First-principles data

zinc-blende InP in F-43m, interstitial O, charge 0 / r2SCAN / P Bader charge (one atom, 1.6 Å from the defect center): 0.41 e / In Bader charge (one atom, 2.1 Å from the defect center): 0.99 e / In Bader charge (one atom, 2.9 Å from the defect center): 0.82 e / P Bader charge (one atom, 3.3 Å from the defect center): -0.81 e / P Bader charge (one atom, 3.4 Å from the defect center): -0.81 e / In Bader charge (one atom, 3.4 Å from the defect center): 0.79 e